Computed values

diamond cubic Si, Al-vacancy complex, charge 0, spin 1/2, about C2h symmetry, nucleus: Si with 4 Si at 2.34 to 2.36 Å, 2.36 Å from the atom with the most spin, mean of 4 alike | r²SCAN on HSE06 geometries (remark: sensitive to the k-mesh) | atomic spin population (Voronoi partitioning) 0.017 electrons
4H-SiC, Fe atom occupying a Si lattice site, 4H polytype, charge -1, spin 5/2, on the hexagonal site of Si, about C3v symmetry, nucleus: Si with 4 C at 1.85 to 1.90 Å, 3.08 Å from the atom with the most spin, mean of 3 alike | PBEsol on HSE06 geometries | atomic spin population (Voronoi partitioning) 0.027 electrons